DFT results

Task: estimate the harmonic transition-state theory on RPBE//rev-vdW-DF2 result for Me-amd* + BH<sub>2</sub>* formation from BH<sub>2</sub>N(C(CH<sub>3</sub>)(NCH<sub>3</sub>))(CH<sub>3</sub>)* on a (111)-oriented Cu surface (Me-amd: N,N'-dimethylacetamidinate) (remark: the reactant is unbound in this method, so this means little).
Answer: base-10 logarithm of the forward reaction rate constant in s⁻¹ at 200 °C 2.3, base-10 logarithm of the forward reaction rate constant in s⁻¹ at 300 °C 4.3 and base-10 logarithm of the forward reaction rate constant in s⁻¹ at 400 °C 5.7

Q: What does r2SCAN meta-GGA give for a freestanding 0.22-nm-thick (0001)-oriented thin film of niobium disilicide (NbSi<sub>2</sub>) (P6<sub>2</sub>22, #180) (1-atomic-layer slab) (remark: magnetic here, unlike the bulk, perhaps spuriously; another spin state competes)?
A: The density of states at the Fermi level is 1.16 states/(eV atom).

Task: estimate the B3LYP-D4/C-PCM result for the Si-O bond-breaking step in wet etching of low-k OSG (modeled by the Si(CH<sub>3</sub>)(OH)<sub>2</sub>-OSiH<sub>3</sub> cluster) by HF plus H<sub>3</sub>O⁺ in water (associative mechanism, 3 additional explicit waters, preformed etchant complex at 1 mol/L) (remark: this method missed its lab check).
Answer: rise in G at 25 °C evaluated between the same two points as the ωB97M-V barrier 65.0 kJ/mol

Task: estimate the r2SCAN+rVV10 result for the reaction Si-O + H2O → Si-OH + H-O of one molecule with one Si-O bond in amorphous SiO<sub>2</sub> (low density) (at one 1.63 Å bond picked for a low transition state and for a low product, with the attacked Si bonded to 4 O, and the leaving O to 2 Si at an angle of 160° to the bond, before the molecule comes) (remark: the glass is a bond-switching model).
Answer: Bader charge on Si at the site of attack 3.26 e and Bader charge of the leaving oxygen -1.64 e

Q: What does r2SCAN+rVV10 give for a C atom (bonded to 3 H and Al; one of 2 alike) of intact adsorbed AlHMe2 on clean NiAl(110) (adsorbate coverage of 1.08 per nm²) (remark: partly dissociated, with a bond stretched by over 18%)?
A: The distance from C to its nearest bonded H neighbour is 1.09 Å, the length of the longest carbon–hydrogen bond is 1.10 Å, the internuclear distance of the carbon-aluminum bond is 1.98 Å and the height z (z = 0 at the top heavy atom of the adsorbate-free surface) is 3.1 Å.

Task: estimate the B2GP-PLYP-D3(BJ)//ωB97X-D3(BJ) result for the dissociation of an isolated TiF(OH)<sub>3</sub> molecule into Ti(OH)<sub>3</sub> and F⁻ upon capture of a free electron (remark: not checked against measurements).
Answer: thermochemical threshold E<sub>th</sub>(0 K) 2.45 eV

Q: What does binary-encounter-Bethe (BEB) theory on Hartree-Fock orbitals with an ωB97M-V threshold give for gaseous AsF2Br (name: bromodifluoroarsine) (remark: not checked against measurements)?
A: The electron-impact ionisation rate coefficient for Maxwellian electrons at kT = 2 eV is 1.3e-16 m³/s, the electron-impact ionisation rate coefficient for Maxwellian electrons at kT = 3 eV is 1.3e-15 m³/s, the electron-impact ionisation rate coefficient for Maxwellian electrons at kT = 5 eV is 9.2e-15 m³/s and the electron-impact ionisation rate coefficient for Maxwellian electrons at kT = 10 eV is 5.2e-14 m³/s.

Task: estimate the ωB97X-D3(BJ) result for gaseous SnCl4(NCMe) (name: (acetonitrile)tetrachlorotin).
Answer: shortest central atom–ligand distance d(Sn–Cl) 2.291 Å, center-to-ligand d<sub>max</sub>(Sn–Cl) 2.312 Å, distance between the tin and nitrogen atoms 2.547 Å, smallest Cl–Sn–Cl valence angle 100 °, largest chlorine–tin–chlorine bond angle 117 ° and smallest chlorine–tin–nitrogen angle 79 °

Q: What does r2SCAN-D4//ωB97X-D3(BJ) give for the gas-phase dissociative electron attachment e⁻ + AlMe2(Me-amd) → AlMe(Me-amd) + CH3⁻ (Me-amd: N,N'-dimethylacetamidinato) (remark: not checked against measurements)?
A: The thermochemical threshold E<sub>th</sub>(0 K) is 3.48 eV.

Task: estimate the PBEsol on r2SCAN+rVV10 geometries result for TiO<sub>2</sub>:Ge (rutile, 1 Ge_Ti in 8 f.u.) (fully strained epitaxial (101) film on SnO<sub>2</sub>, P1 phase, ideal rutile axes) (remark: not checked against measurements).
Answer: average titanium Born charge along a 5.13 e, bb component of the Born effective charge tensor averaged over Ti sites 5.17 e, average dynamical effective charge of titanium in the c direction 7.02 e, average germanium Born charge along a 4.73 e, bb component of the Born effective charge tensor averaged over Ge sites 4.73 e and average dynamical effective charge of germanium in the c direction 5.45 e

Q: What does LAK on r2SCAN geometries give for an In atom (with a share of the trapped electrons; neighbours O at 2.11, 2.13 and 2.17 Å; nearest metal Zn at 2.63 Å; 1.23 Å from the defect) at an O vacancy (charge 0; the missing O was bonded to 1 In and 2 Zn; nearest metals In at 1.2 Å, Zn at 2.3 Å, Zn at 2.4 Å, In at 3.0 Å and Zn at 3.1 Å) in amorphous In-Ga-Zn-O (In:Ga:Zn = 2:1:3) (remark: such values missed their lab check, which had only other elements; a learned potential made the glass; includes a lasting rearrangement of the glass; the sign means little, as η is near 1)?
A: The C_Q (e²qQ/h) of ¹¹⁵In is -189 MHz and the quadrupolar asymmetry parameter η<sub>Q</sub> is 0.87.

Task: estimate the ωB97M-V//r2SCAN+rVV10 result for the reaction SiH4(g) → SiH3* + H* (dissociative adsorption; SiH3 goes to the As atom and H to the Ga atom) at two top atoms that surface each other across a trough (bare Ga and bare As) on clean GaAs(110) (1.35 nm² cell) (remark: r2SCAN+rVV10 missed its lab check on barriers).
Answer: forward reaction barrier from the adsorbed state 0.66 eV, E<sub>TS</sub> relative to separated reactants 0.27 eV, activation energy for the back reaction 0.55 eV and effective energy barrier (largest climb from any state to any later state on the path) 0.66 eV

Q: What does transition-state theory on HSE06-D3(BJ)//r2SCAN+rVV10 give for MoO2Cl2 adsorbed on a full inhibitor layer of butylphosphonic acid (bound by BuPO3H2 + OH* → PC4H10O3* + H2O; 3.4 per nm²), less one molecule per cell, on amorphous TiO2 with 4.1 OH per nm² (1.46 nm² cell, gas at 10 Pa) (remark: not checked against measurements; one patch of a glass that a learned potential made; the reference layer relaxed to a lower form; with estimated vibrations)?
A: The common logarithm of the fraction of sites occupied by the intact molecule at equilibrium at 400 °C, disregarding reactions is -6.8.

Task: estimate the rev-vdW-DF2 result for CH<sub>2</sub>CCHC/Ni(111).
Answer: net atoms-in-molecules (AIM) charge of the adsorbate -0.73 e, work function change upon adsorption at one adsorbate per 0.85 nm² -0.52 eV and upper end of the adsorbate's harmonic vibrational spectrum 3030 1/cm

Task: estimate the HSE06 hybrid DFT result for a Si atom (bonded to 4 O at 1.60 to 1.67 Å; 2.6 Å into the amorphous SiO2 from the SiO2/ZrO2 interface nearest the channel's lower face) in a stack of (001) silicon with ZrO<sub>2</sub> over an interlayer of SiO<sub>2</sub> (remark: one small model of the interface).
Answer: IAO-derived net atomic charge q(Si) in the ground state 1.83 e

Q: What does r2SCAN+rVV10//rev-vdW-DF2 give for CH<sub>3</sub>CCC(CH<sub>3</sub>)O on the Al-terminated (100) surface of RuAl (remark: the same calculation in rev-vdW-DF2 missed its lab check on binding energies)?
A: The adsorption free energy in the harmonic approximation at 200 °C and 10 Pa is -1.44 eV, the adsorption free energy in the harmonic approximation at 300 °C and 10 Pa is -1.13 eV and the adsorption free energy in the harmonic approximation at 400 °C and 10 Pa is -0.83 eV.

Q: What does r2SCAN+rVV10 give for Ta on In's site in In3AlAs4 (P-43m) (an ordered alloy) (remark: the spin is unsure)?
A: The number of unpaired electrons per defect of charge +2 is 0.0, the number of unpaired electrons per defect of charge +1 is 1, the number of unpaired electrons per defect of charge 0 is 2, the on-site magnetic moment of Ta in the +1 charge state, integrated over the PAW sphere is 0.66 Bohr magnetons and the on-site magnetic moment of Ta in the 0 charge state, integrated over the PAW sphere is 1.18 Bohr magnetons.

Q: What does HSE06 hybrid DFT give for interstitial Ni in CaF2 (Fm-3m) (remark: a lower state may be missing; a further charge may be stable; this method missed its lab check)?
A: The lower limit of the stable charge states is -2 e.

Q: What does r2SCAN-D4//ωB97X-D3(BJ) give for the gas-phase ion-pair formation e⁻ + ZrCl2(NH2) → ZrCl2⁺ + NH2⁻ + e⁻ (remark: not checked against measurements)?
A: The thermochemical threshold E<sub>th</sub>(0 K) is 11.09 eV.

Q: What does optB88-vdW//rev-vdW-DF2 give for the dissociation step *Zn(C<sub>2</sub>H<sub>5</sub>)<sub>2</sub>F → *Zn(C<sub>2</sub>H<sub>5</sub>)F + *C<sub>2</sub>H<sub>5</sub> on the (0001) facet of Ru (remark: this method puts whole depositions too far uphill)?
A: The reaction energy E<sub>rxn</sub>, non-interacting separate adsorbates is -0.54 eV.

Q: What does LAK on r2SCAN geometries give for a Ga atom (neighbours O at 1.79, 1.85 and 1.87 Å; H at 1.65 Å; nearest metal Ga at 2.83 Å; 1.65 Å from the defect) at an O vacancy holding two H (charge +2; as one H on metal and a hydroxyl; the missing O was bonded to 1 In and 2 Ga; nearest metals In at 2.0 Å, Ga at 2.2 Å, Ga at 2.2 Å, Ga at 3.2 Å and In at 3.3 Å) in amorphous In-Ga oxide (In:Ga = 1:1) (remark: such values missed their lab check; a learned potential made the glass; the structure isn't a minimum in HSE06; the sign means little, as η is near 1)?
A: The ⁷¹Ga quadrupole coupling C_Q (eQV_zz/h) is -24.3 MHz and the quadrupolar asymmetry parameter η<sub>Q</sub> is 0.98.

Q: What does HSE06 hybrid DFT give for the O vacancy in bixbyite indium(III) oxide (spin magnetic moments of 0 and 1 μB in charge states +2 and +1, respectively) (remark: from an extrapolated curve; such values missed their lab check)?
A: The reorganization energy in charge state +1, from the optimized geometry of charge state +2 is 0.43 eV and the Huang-Rhys parameter for charge state +1, from the relaxed geometry of charge state +2 is 17.

Task: estimate the ωB97M-V//PBE0-D3(BJ) result for the gas-phase reaction Ge(dmp)2 → Ge(dmp) + dmp (dmp: 3-dimethylaminopropyl) (remark: not checked against measurements).
Answer: DH_298 (bond dissociation enthalpy) 281.0 kJ/mol, ΔG (298 K, 1 bar) 213 kJ/mol, ΔG (500 K, 1 bar) 166 kJ/mol and ΔG (700 K, 1 bar) 119 kJ/mol

Q: What does B3LYP-D4/C-PCM give for the fourth intermediate in the aqueous oxidation of the Ge-Ge bond of GeF3-GeH3 (a cluster model of germanium) by HO2⁻ (3 further explicit waters, etchant at 1 mol/L, multistep oxidation; at this point: adduct)?
A: The Ge–Ge distance to the leaving group is 2.443 Å, the new-bond length d(Ge–O) is 2.065 Å and the entering group–reaction centre–leaving group bond angle is 92 °.

Task: estimate the RPBE//rev-vdW-DF2 result for the reaction cyclo[CH2CH2CH2CHCHCH]* → chd* + H* on Ir(111) (chd: 1,3-cyclohexadiene).
Answer: E<sub>TS</sub> − E<sub>IS</sub>, with the adsorbed reactant as initial state 0.68 eV

Task: estimate the dielectric-dependent range-separated hybrid r2SCAN result for Fe_Mo in free-standing monolayer 2H-MoS<sub>2</sub> (remark: a charge is only barely stable; such values missed their lab check).
Answer: (−/2−) double acceptor level above the valence band 2.71 eV, (−/2−) double acceptor level below the conduction band 0.04 eV and ε(-1/-2) − E<sub>vac</sub> -3.95 eV

Task: estimate the transition-state theory on ωB97M-V//PBE0-D3(BJ) result for the gas-phase reaction AsEt3 → AsHEt2 + C2H4 (remark: not checked against measurements).
Answer: log10 k∞ (s⁻¹) at 200 °C -17.8, log10 k∞ (s⁻¹) at 300 °C -12.2 and log10 k∞ (s⁻¹) at 400 °C -8.3

Task: estimate the r2SCAN with half a core hole result for an O atom (neighbours In at 2.05 Å (which has 5 O), Ga at 2.07 Å (5 O), In at 2.24 Å (6 O), In at 2.31 Å (5 O)) in amorphous In-Ga-Zn-O (In:Ga:Zn = 2:1:1) (defect-free, melt-quenched sample 1, broadened by 1 eV, energy scale aligned to the experimental peak of ZnO) (remark: not checked against measurements; a learned potential made the glass).
Answer: O K-edge absorption cross section at the 1st of 3 peaks 1.35 Mb, O K-edge XANES peak height (absolute cross section, 2nd of 3 peaks) 1.09 Mb and O K-edge XANES peak cross-section (peak 3 of 3) 0.44 Mb

Q: What does r2SCAN meta-GGA give for an O atom (bonded to 1 In, 1 Ga and 2 Zn; 3.90 Å from the defect) at an O vacancy holding one H (charge -1; as H on metal; the missing O was bonded to 3 Ga; nearest metals Ga at 1.9 Å, Ga at 2.4 Å, Ga at 2.5 Å, Ga at 2.7 Å and Zn at 3.4 Å) in a-InGaZnO<sub>4</sub> obtained at a quenching rate of 3 K ps⁻¹ (remark: such values missed their lab check; a learned potential made the glass; it may ionize in a larger cell; metals trap two of the electrons, and in HSE06 such forms are almost never as stable as charge +1)?
A: The ¹⁷O C_Q is -2.45 MHz and the quadrupolar asymmetry parameter η<sub>Q</sub> is 0.84.

Task: estimate the RPBE//rev-vdW-DF2 result for the reaction Ti(CH3CH(CH3)O)3N* + H* → Ti(CH3CH(CH3)O)2N* + CH3CH(CH3)OH* on N/Ti-terminated TiN(100) (remark: this method puts whole depositions too far uphill).
Answer: reaction energy E<sub>rxn</sub>, non-interacting separate adsorbates 0.36 eV

Task: estimate the r2SCAN meta-GGA result for tin on the indium site near the interface of a-Al<sub>2</sub>O<sub>3</sub> on a-In<sub>3</sub>GaZn<sub>2</sub>O<sub>8</sub> (z = 6.6 Å into amorphous In<sub>3</sub>GaZn<sub>2</sub>O<sub>8</sub>, with z = 0 at interface 1) (remark: one site in one model; shallow levels aren't counted).
Answer: charge state stable throughout the band gap of amorphous In<sub>3</sub>GaZn<sub>2</sub>O<sub>8</sub> 1 e

Task: estimate the r2SCAN + harmonic transition-state theory result for a Si•(Si₂Ge) dangling bond near the HfO<sub>2</sub>/SiO<sub>2</sub>/Si<sub>0.75</sub>Ge<sub>0.25</sub>(001) interface with the Si<sub>0.75</sub>Ge<sub>0.25</sub> held to the Si in-plane lattice (0.4 Å into the Si0.75Ge0.25 from interface 1, the upper (001) face of Si0.75Ge0.25 against SiO2, total charge 0, reaction: among the atoms of Si• + HF, a step that breaks Ge-Si, Hf-F and O-H and forms Si-F and Si-H) (remark: one path at one site in one model; a more direct path may be much lower; only H's modes are counted; no tunnelling; not checked against measurements).
Answer: ratio of forward rate constants for H and D, k<sub>f</sub>(H)/k<sub>f</sub>(D), at 125 °C 5.3, ratio of forward rate constants for H and D, k<sub>f</sub>(H)/k<sub>f</sub>(D), at 400 °C 2.8, k<sub>H</sub>/k<sub>D</sub> for the reverse reaction at 125 °C 2.3 and k<sub>H</sub>/k<sub>D</sub> for the reverse reaction at 400 °C 1.8